formula; symmetry; case; functional; remark; result; observed
face-centered cubic Ta; -; -; EAM (force field); doubtful: the cell is unstable against strain in DFT; "single-crystal elastic constant C11 71.27 GPa; single-crystal elastic constant C12 148.3 GPa; single-crystal elastic constant C44 69.46 GPa"; -
trigonal SrScNi2Ga2; P-3m1, No. 164; on the lattice of SrScPt2Ga2; DFT-HSE06; doubtful: a control may not isolate what it is meant to, or may not be quite as described; "single-crystal elastic constant C33 77.06 GPa; single-crystal elastic constant C44 20.48 GPa"; -
tetragonal AgRbLi2Te2; P4mm, No. 99; -; DFT-PBEsol; -; heat of formation -0.7 eV/atom; -
monoclinic TaPd7; C2/m, No. 12; -; DFT-PBEsol; doubtful: two programs disagree under PBEsol; extinction coefficient at 589 nm 4.422; -
rhombohedral Sc5CuSe6S2; R3m, No. 160; -1% biaxial strain in the (0001) plane; N12-SX; -; calculated minimum direct energy gap 1.842 eV; -
rhombohedral Ti3Te4; R-3m, No. 166; on the lattice of Sn3Te4; DFT-HSE06; -; magnetization M 0.6 μB/atom; -
orthorhombic In2O3; Pbca, No. 61; -; DD-RSH-CAM; -; calculated bandgap energy 3.6 eV; In2O3 (cubic, Ia-3): band gap = 2.6 eV (indirect, forbidden)
cubic Rb2CaHgF6; Fm-3m, No. 225; -; DFT-r2SCAN; -; incompressibility 58 GPa; -